Simulation summary

cristobalite-like GeSe2 in No. 122, substitutional strontium on the germanium site by r²SCAN+rVV10 => strontium Bader net charge at a total defect charge of +2 1.51 e, strontium Bader net charge at a total defect charge of +1 1.51 e, strontium Bader net charge at a total defect charge of 0 1.50 e, strontium Bader net charge at a total defect charge of -2 1.48 e
zinc-blende CdS in F-43m, Sr on Cd's site by r²SCAN => strontium Bader net charge at a total defect charge of 0 1.52 e
luzonite AlAs4Ga3, substitutional strontium on the aluminum site, chemically ordered alloy by r²SCAN => strontium Bader net charge at a total defect charge of 0 1.40 e, strontium Bader net charge at a total defect charge of -1 1.38 e